{"compound": "R-3m PdCoO2(01-15) on R3m InSe(0001)", "method": "r2SCAN+rVV10", "shortest nearest-neighbor distance across the interface [Å]": 2.38, "interfacial dipole energy [eV]": -0.35}
{"compound": "largely disordered NbTl/a-HfSiO4 interface, with 7 O/nm² at the interface", "method": "r2SCAN with HSE06 band edges", "remark": "a learned potential made the glass; doubtful", "Schottky barrier Φ_p [eV]": 4.204}
{"compound": "monoclinic Nb6C5 (11-1)/4H SiC (10-10) stack", "method": "r2SCAN+rVV10 with HSE06 band edges", "remark": "this method failed a lab check: a barrier's change between two metals on one substrate", "Schottky barrier Φ_n [eV]": 1.48, "Schottky barrier Φ_p [eV]": 1.66}
{"compound": "monoclinic TaSb2 (001) on hexagonal SrAs (10-10)", "method": "r2SCAN+rVV10", "shortest nearest-neighbor distance across the interface [Å]": 2.52, "interfacial dipole energy [eV]": 1.01}
{"compound": "a-Al2Sr2O5/SiGe gate stack", "method": "r2SCAN with hybrid band edges", "remark": "a learned potential made the glass; this method failed its lab check", "conduction band step from the semiconductor to the insulator [eV]": 2.245, "valence band step from the insulator to the semiconductor [eV]": 3.019}
{"compound": "TiB2/c-BN (001) interface", "method": "DFT-r2SCAN", "specific interface energy γ_i [J/m2]": 3.44}
{"compound": "A15 Nb3Te (110)/cubic TiCoSb (110) stack", "method": "r2SCAN+rVV10 with HSE06 band edges", "remark": "this method failed a lab check: a barrier's change between two metals on one substrate", "Schottky barrier Φ_n [eV]": 0.54, "Schottky barrier Φ_p [eV]": 0.86}
{"compound": "1L-GaSe/1L-MoTeS", "method": "r2SCAN+rVV10 with HSE06 band edges", "conduction band step from the bottom layer to the top layer [eV]": 1.357}
{"compound": "B2 TbZn (110) on CaFe2O4-type SrY2O4 (001)", "method": "r2SCAN+rVV10", "shortest nearest-neighbor distance across the interface [Å]": 2.40, "interfacial dipole energy [eV]": 2.45}
{"compound": "Pt (111)/LaAlO3 (10−14)", "method": "r2SCAN+rVV10", "remark": "this method failed a lab check: a work of adhesion's change between two substrates", "work of separation [J/m2]": 1.36, "W_ad (capped at 2γ_metal) [J/m2]": 1.36, "wetting angle θ [°]": 111}
{"compound": "largely disordered BaMg/a-Al2O3 interface, with 2 O/nm² at the interface", "method": "r2SCAN with HSE06 band edges", "remark": "a learned potential made the glass; doubtful", "Schottky barrier Φ_p [eV]": 5.456}
{"compound": "1L-MoTe2/1L-CdPSe3", "method": "r2SCAN+rVV10 with HSE06 band edges", "conduction band step from the bottom layer to the top layer [eV]": 0.149}